Simulation summary

According to r²SCAN, a freestanding (111) thin film (t = 1.07 nm) of cubic nickel monoaluminide (NiAl) [Pm-3m, No. 221] (13 atomic layers thick, Al-terminated top and bottom, top side covered with 7.1 ordered O adatoms per nm², current in the [10-1] direction at 300 K, site-projected within atomic spheres) has a share of the ballistic conductance (on the adsorbed O) of 1.4 %, a share of the ballistic conductance (layer 1 from the top, Al) of 1.4 %, a share of the ballistic conductance (layer 2 from the top, Ni) of 10.3 %, a share of the ballistic conductance (layer 3 from the top, Al) of 1.3 %, a share of the ballistic conductance (layer 4 from the top, Ni) of 14.2 % and a share of the ballistic conductance (layer 5 from the top, Al) of 1.3 %.

According to harmonic transition-state theory on rev-vdW-DF2, *CoH(PF3)2 → *Co(PF3)2 + *H on the Co/Si-terminated CoSi(100) facet (remark: this method missed its lab check on barriers; a bond is so stretched that an adsorbate may be little more than its pieces) has a log10 of the backward rate constant in s⁻¹ (300 °C, per site at unit coverages) of 11.0.

At the r²SCAN+rVV10 level, NH3 on unpassivated TiC(100) (0.82 intact molecules per nm²) shows a shortest bond from adsorbate N to surface Ti of 2.29 Å and a largest change in N-H bond length on adsorption of 0.001 Å.

At the TASK level, an O vacancy near the interface of amorphous Al2O3 on amorphous SiO2 (2.1 Å into the amorphous Al2O3 from interface 1) (remark: one site in one model; an unsure charge correction; a lower structure may be missing; the same calculation in HSE06 missed its lab check) shows a transition level above valence band of amorphous Al2O3 (+2/0) of 3.24 eV.

At the optB88-vdW//r²SCAN+rVV10 level, the reaction O-H* + HfCp(NMe2)3 → O-Hf(C5H5)(NMe2)2* + HNMe2 (HfCp(NMe2)3 = (cyclopentadienyl)tris(dimethylamido)hafnium) at a full inhibitor layer of benzotriazole (bound by benzotriazole + OH* → C6H4N3* + H2O; 2.1 per nm²) on amorphous SiO2 surface with an OH density of 4.1 nm⁻² (slab cell with a surface area of 1.45 nm²) (remark: not checked against measurements; one patch of a glass that a learned potential made; the slab has a lower form) shows a reaction energy (from the separated reactants to the adsorbed products) of -2.04 eV and a reaction energy (from the separated reactants to the separated products) of -1.57 eV.

At the scalar-relativistic r²SCAN level, an isolated pair of neutral Kr and Cs atoms (lowest electronic state found, positive if the Cs end is positive) shows a dipole moment (0.7 Å apart) of -0.70 D, a dipole moment (0.8 Å apart) of -0.03 D, a dipole moment (0.9 Å apart) of 0.35 D, a dipole moment (1 Å apart) of 0.34 D, a dipole moment (1.1 Å apart) of 0.74 D and a dipole moment (1.2 Å apart) of 0.71 D.

According to r²SCAN, a vacancy of O in HfSiO4 [I41/amd] (net spin 0 μB at charge -2 and 1 μB at charge -3) (remark: the spin is unsure; a lower electronic state was found; such barriers missed their lab check, and real ones can be far lower) has a classical capture barrier from the configuration-coordinate curves (electron capture at charge -2) of 0.10 eV and a Marcus capture barrier (electron capture at charge -2) of 0.10 eV.

According to rev-vdW-DF2, the step MoO2Br2* + H* → MoO2Br* + HBr* on the Si-terminated (112) facet of the tetragonal phase of MoSi2 (remark: this method puts whole depositions too far uphill; the surface itself rearranges) has a reaction energy (each species adsorbed separately) of 0.71 eV.

According to ωB97M-V//ωB97X-D3(BJ), the reaction WCl2(g) + e⁻ → WCl(g) + Cl⁻(g) (remark: not checked against measurements; a ground state's spin is unsure) has a thermochemical threshold energy at 0 K of 0.97 eV.

At the r²SCAN+rVV10 level, the polar Pca2₁ phase of ZrO2 with 3.12 cat.% Zn and compensating vacancies on 1.56% of O sites (zero stress, single Zr31ZnO63 SQS, homogeneous polarization switching via the tetragonal phase) (remark: this method missed its lab check; real films switch at far lower fields) shows an intrinsic coercive field from the path's steepest slope (forward) of 8.3 MV/cm and an intrinsic coercive field from the path's steepest slope (backward) of 6.6 MV/cm.

According to r²SCAN-D4//ωB97X-D3(BJ), the gas-phase reaction between SiH3N(CH3)2 and atomic H yielding SiH2N(CH3)2 and H2 by abstraction (remark: the same calculation in ωB97M-V missed its lab check on activation energies) has an activation enthalpy at 298 K (from separated reactants, doublet path) of -17.6 kJ/mol.

At the r²SCAN+rVV10 level, ZnEt2 adsorbed on hydroxylated monoclinic HfO2(001), with 7.6 bridging OH per nm² (0.95 intact molecules per nm²) shows a deformation energy of the surface of 0.13 eV, a deformation energy of the adsorbate of 0.19 eV, an interaction energy of the deformed adsorbate and surface of -1.49 eV and a nonlocal dispersion term of the adsorption energy of -0.53 eV.

At the ωB97M-V//ωB97X-D3(BJ) level, gaseous Ph (name: phenyl radical) shows an adiabatic ionization energy of 8.08 eV and an adiabatic electron affinity of 1.12 eV.

At the r²SCAN+rVV10 level, the band of the N-H stretch of weakly hydrogen-bonded NH bonded to two Si (mixed with the N-H stretch of hydrogen-bonded NH bonded to two Si; one mode per cell) at the reacting site after the step Mo(CO)6 → Mo(CO)5* + CO on (0001) surface of β-Si3N4 bearing 6.0 NH2 and 6.0 NH per square nanometer (A_cell = 1.5 nm²) (remark: the product may have lower forms) shows a mean length of the stretching bonds of 1.016 Å, a Cartesian force constant between the bond's two atoms (along the bond) of 39.8 eV/Å², a share of the named motion in the band of 73 % and a hydrogen-bond length from H to N of 2.40 Å.

According to a collision-limit estimate on PBE0-D3(BJ), the gas-phase reaction CdCl2 → CdCl + Cl (remark: not checked against measurements) has a log10 of an upper bound on the high-pressure rate constant in s⁻¹ (200 °C) of -24.4, a log10 of an upper bound on the high-pressure rate constant in s⁻¹ (300 °C) of -17.2 and a log10 of an upper bound on the high-pressure rate constant in s⁻¹ (400 °C) of -12.1.

According to r²SCAN, wurtzite GaN doped with 16.7% Sc on the cation sites (zero stress, single Ga40Sc8N48 SQS, monodomain state) (remark: not checked against measurements) has an elastic constant C11 of 316 GPa, an elastic constant C12 of 136 GPa, an elastic constant C13 of 112 GPa, an elastic constant C33 of 309 GPa and an elastic constant C44 of 85 GPa.

According to rev-vdW-DF2//r²SCAN+rVV10, the etch step HF(g) → F (on 1 Al) + H (on 1 N) (HF splitting its H-F bond, starting over Al and N) on unpassivated AlN(10-10) surface (0.93 nm² slab model) (remark: not checked against measurements) has a reaction energy (from the separated reactants to the product) of -3.44 eV.

According to ωB97M-V//r²SCAN+rVV10, SiH3Cl adsorbed on monolayer MoS2 (freestanding) (0.72 intact molecules per nm²) (remark: not checked against measurements) has an adsorption energy (negative if bound) of -0.33 eV.

At the r²SCAN+rVV10//rev-vdW-DF2 level, AlH(CH3)I on Al-terminated γ-TiAl(110) (remark: the same calculation in rev-vdW-DF2 missed its lab check; some starts fell apart, so it may be short-lived; the slab's lower magnetic state isn't used) shows an adsorption energy (negative if bound) of -2.10 eV and a formation energy (against Al(s), CH4(g), HI(g) and H2(g)) of -1.93 eV.

According to B2GP-PLYP-D3(BJ)//ωB97X-D3(BJ), the gas-phase dissociative ionization e⁻ + MgHEt → MgH + C2H5⁺ + 2 e⁻ (remark: not checked against measurements) has a thermochemical threshold energy at 0 K of 10.43 eV.

At the GGA-PBEsol level, wurtzite ZnO ((0001) film at -3% biaxial strain, uniform polarization reversal through the layered hexagonal structure) shows a spontaneous polarization (half the charge switched along c) of 99.0 μC/cm².

According to GGA-PBEsol, Cu(111) surface alloy with 25 at.% Ag in the outermost layer (remark: the added element's arrangement is assumed) has a work function of 4.89 eV.

At the HSE level, an adatom of Bi on free-standing monolayer 2H-MoSe2 (remark: such values missed their lab check) shows a transition level above valence band (+1/0) of 0.47 eV, a transition level below conduction band (+1/0) of 1.51 eV and a transition level relative to the vacuum level (+1/0) of -5.26 eV.

At the r²SCAN level, Hf0.5Zr0.5O2 (T phase, P42/nmc symmetry) (epitaxially strained to the (101) plane of the polar phase at -3% biaxial strain, in its own lowest-energy orientation, single Hf16Zr16O64 SQS) (remark: not checked against measurements; the atoms moved further after the cell was relaxed, which leaves some stress) shows a shortest edge of the pseudocubic cell of 4.899 Å, a middle edge of the pseudocubic cell of 5.122 Å and a longest edge of the pseudocubic cell of 5.257 Å.

According to r²SCAN on r²SCAN+rVV10 geometries, a surface O atom (bonded to 3 Al, and to Hf of the adsorbate; level with the adsorbate-free surface's top heavy atom; one of 3 alike) beside intact adsorbed HfI4 on bare α-Al2O3(0001) (coverage 0.73 per nm²) (remark: at best metastable, as a reacted form is lower) has a Bader charge of O (ground state) of -1.56 e, a Bader charge of O (with the core hole, counting its charge) of -0.93 e and a range of the initial-state O 1s shifts over the like atoms (highest less lowest) of 0.30 eV.

According to rev-vdW-DF2//r²SCAN+rVV10, the reaction AlCl3 → AlCl2* + Cl* (dissociative adsorption) on uncovered Ru(0001) surface (lateral cell area of 1.01 nm²) (remark: r2SCAN+rVV10 missed its lab check on barriers; a barrierless path may exist) has an activation barrier (from the adsorbed state) of 0.04 eV, a transition-state energy (relative to the separated reactants) of -2.24 eV and a reverse barrier of 0.32 eV.

At the HSE06 on r²SCAN geometries level, an O atom (bonded to 4 In; 3.52 Å from the defect) at an O vacancy holding one H (charge +1; as H on metal; the missing O was bonded to 3 In; nearest metals In at 2.0 Å, In at 2.1 Å, In at 2.2 Å, In at 3.7 Å and In at 3.7 Å) in amorphous indium gallium oxide with an atomic In:Ga ratio of 3:1 (remark: such values missed their lab check; a learned potential made the glass; the sign means little, as η is near 1) shows a quadrupole coupling C_Q of ¹⁷O of 2.67 MHz.

According to PBEsol on r²SCAN+rVV10 geometries, a free-standing (101) film of 5 cation layers cut from tetragonal (P42/nmc) ZrO2 (indexed on a 3.6 × 3.6 × 5.2 Å cell, at +1.5% biaxial strain, bare) (remark: not checked against measurements; it may have no barrier to the lower form; only metastable) has a surface energy (mean of both faces, relative to the equally strained crystal) of 1.25 J/m2, an energy relative to the bulk monoclinic (P21/c) phase without strain of 457.5 meV per cation and a magnitude of the difference between its faces' vacuum levels of 0.01 eV.

According to HSE06 on r²SCAN+rVV10 geometries, wurtzite GaN with Mg on 4.17% of the cation sites and Zr on 4.17% of the cation sites (stress-free, one quasi-random Ga44Mg2Zr2N48 cell) (remark: this method missed its lab check) has a calculated band gap (counting any defect levels) of 3.26 eV.

At the GGA-PBEsol level, the asymmetric 48.2° grain boundary (5 -7 1)/(-1 -1 1) (Σ15) in fcc Rh (remark: not checked against measurements; a lower structure may exist) shows a grain boundary energy of 1.59 J/m².

At the RPBE ΔSCF on r²SCAN+rVV10 geometries level, a surface W atom (bonded to 10 W, and to O of the adsorbate; 0.1 Å above the adsorbate-free surface's top heavy atom) beside intact adsorbed EtOH on bare W(110) (coverage 0.88 per nm²) (remark: its lab check passed, but had no case like this) shows a core-level W 4f7/2 binding energy (from the Fermi level, calibrated to one measured line) of 31.44 eV and a core-level W 4f7/2 binding-energy shift (relative to the substrate's own line) of 0.05 eV.

At the r²SCAN level, a substitutional fluorine impurity (F_O) in amorphous In-Ga-Zn-O of composition In:Ga:Zn = 1:2:1 (at the position of a host O atom formerly bound to Ga (1.82 Å), Ga (1.85 Å) and Ga (2.09 Å)) (remark: a learned potential made the glass; not checked against measurements; one site in one model) shows a reaction energy of filling the O vacancy (negative if favourable) (from ½F2, charge 0 when empty and +1 when filled, Fermi level at the conduction band minimum) of -4.20 eV and a reaction energy of filling the O vacancy (negative if favourable) (from ½F2, charge +2 when empty and +1 when filled, Fermi level at the conduction band minimum) of -4.86 eV.